crystal & system & theory & remark & (+3/+2) charge-transition level measured from the valence-band top of bixbyite In2O3 [eV] & (+3/+1) charge-transition level measured from the valence-band top of bixbyite In2O3 [eV] \\
\hline
an O vacancy with added H near the interface of amorphous Al2O3 on bixbyite In2O3(001) & 5.2 Å into the amorphous Al2O3 from interface 1 & TASK & one site in one model; one charge is only metastable; the passivant doesn't stay bonded at the defect; includes a wider rearrangement of the stack; the same calculation in HSE06 missed its lab check & 5.57 & 3.03 \\